ZrAg4Se4 (I-42m, tetragonal), hole carriers by HSE06 with spin–orbit coupling → S at carrier concentration 1e+18 cm⁻³ and T = 300 K 582 μV/K, S at carrier concentration 1e+19 cm⁻³ and T = 300 K 385 μV/K, S at carrier concentration 1e+20 cm⁻³ and T = 300 K 202 μV/K, S at carrier concentration 1e+21 cm⁻³ and T = 300 K 77 μV/K
Ga7Se10 (R32, rhombohedral), negative charge carriers (e⁻) by r2SCAN with spin–orbit coupling → S at carrier concentration 1e+18 cm⁻³ and T = 300 K -542 μV/K, S at carrier concentration 1e+19 cm⁻³ and T = 300 K -359 μV/K, S at carrier concentration 1e+20 cm⁻³ and T = 300 K -216 μV/K, S at carrier concentration 1e+21 cm⁻³ and T = 300 K -61 μV/K